{"compound": "CoPt9Ga2", "space_group": "P4/mmm", "method": "r²SCAN + SOC", "magnetocrystalline anisotropy energy per unit volume [MJ/m³]": 0.35, "magneto-crystalline anisotropy energy E_MCA [meV per magnetic atom]": 0.39, "μ₀H_a [T]": 3.7, "magnetic hardness parameter κ": 2.79, "theoretical (BH)_max [kJ/m³]": 11}